| Crystal | Space group | Theory | Result |
|---|---|---|---|
| tetragonal Nb5Rh4Pd | P4/mmm | r²SCAN | mean Nb Bader volume 13.8 Å³; mean Rh Bader volume 17.5 Å³; mean Pd Bader volume 18.2 Å³ |
| tetragonal MnRh4Zn2Sn | P4/mmm | r²SCAN | average QTAIM charge of Mn 0.88 e; average QTAIM charge of Rh -0.65 e; average QTAIM charge of Zn 0.45 e; average QTAIM charge of Sn 0.81 e |
| Nb3TeBr4Cl3 | P3m1 | r2SCAN+rVV10 shifted to the HSE06 gap | theoretical absorption onset relative to the band gap 0.00 eV; direct absorption edge (α = 10 μm⁻¹) 1.91 eV; linear absorption coefficient (direct transitions, 589 nm) 4.3 per μm; ideal solar cell efficiency for a 0.5 μm thick absorber with direct absorption only 26.5 % |
| monoclinic Ni19Ge12 | C2 | r²SCAN | mean Ni Bader volume 11.2 Å³; mean Ge Bader volume 14.2 Å³ |
| rhombohedral ErCo12B6 | R-3m | r²SCAN | Er local moment (4f moments not included) -0.09 Bohr magnetons; B local moment (4f moments not included) -0.06 Bohr magnetons |
| tetragonal Mg2Rh5GeSi2 | P4/mbm | r²SCAN | interband imaginary permittivity ε″ at 0.5 eV 46; interband imaginary permittivity ε″ at 0.75 eV 41; interband imaginary permittivity ε″ at 1 eV 33; interband imaginary permittivity ε″ at 1.25 eV 28; interband imaginary permittivity ε″ at 1.5 eV 21; interband imaginary permittivity ε″ at 2 eV 16 |
| CaZrSb2 | R-3m | r2SCAN+rVV10 | formation energy -1.0 eV per atom |
| rhombohedral LaRu3Si7 | R-3c | r²SCAN | unscreened free-carrier plasma energy ħω_p 2.25 eV; minimum Drude plasma frequency over polarization directions 2.09 eV; lowest plasmon frequency 17.72 eV; total solar absorptance of an opaque surface 53 %; daylight transmission at 10 nm thickness 25 %; bandwidth of hyperbolic dispersion 0.00 eV |
| cubic CaSe2 | Pa-3 | r2SCAN + spin-orbit coupling | spin splitting of the valence band 0.00 meV; valence-band linear Rashba/Dresselhaus spin-splitting coefficient 0.00 eV Å; conduction-band spin splitting 0.00 meV; conduction-band spin-splitting constant α 0.00 eV Å |
| hexagonal SrRh6SiAs3 | P-6m2 | r²SCAN | real part ε_1 of the complex permittivity for 633 nm light 2.8; imaginary part of the relative permittivity at 633 nm 21 |
| VNi9In2 | P4/mmm | r²SCAN | V 3d orbital occupancy per atom 3.9; mean energy of the filled vanadium 3d states measured from the Fermi level -2.74 eV; Ni 3d orbital occupancy per atom 8.9; mean energy of the filled nickel 3d states measured from the Fermi level -1.85 eV; In 5s orbital occupancy per atom 1.3; mean energy of the filled indium 5s states measured from the Fermi level -6.71 eV |
| triclinic C26H24N2NiO2S4 | P-1 | r2SCAN+rVV10 shifted to the HSE06 gap | refractive index at 589 nm in a direction 31° from the b axis 1.72; RI at 589 nm (25° from the c axis) 1.85; principal refractive index at 589 nm (39° from a) 2.09 |
| triclinic PtCuGa2 | P-1 | r²SCAN | atomic volume 15 A^3/atom |
| monoclinic C16H16O5 | P21 | r2SCAN+rVV10 | valence-band hole effective mass at an angle of 2° to c 8.0 m_e; effective hole mass along a direction tilted 2° from the normal to the b–c plane 16 m_e; hole effective mass along [010] 20 m_e |
| monoclinic MgTi14O25 | C2/c | HSE | largest unsigned sphere-projected magnetic moment among titanium sites 0.65 Bohr magnetons |
| tetragonal La5Ru2Sb | I4/mcm | r²SCAN | unscreened free-carrier plasma energy ħω_p 2.33 eV; minimum Drude plasma frequency over polarization directions 2.16 eV; lowest plasmon frequency 11.89 eV; total solar absorptance of an opaque surface 43 %; daylight transmission at 10 nm thickness 22 %; bandwidth of hyperbolic dispersion 0.00 eV |